DFT results

LaTi3SnSb3 (space group Fmm2); r²SCAN; volume 23.1 Å³/atom
Ca3PrPd4 (space group P4/mmm); r²SCAN; crystal density 6.40 g/cm3; E_hull (compound itself excluded from the hull) 21 meV atom⁻¹; density of states at the Fermi energy 0.31 per eV per atom
W12ZnC11 (space group P-6m2), (0001) slab; r²SCAN; surface formation energy 1.94 J m-2
ZnGe4AsF (space group Pmma); r²SCAN; formation energy -0.59 eV atom⁻¹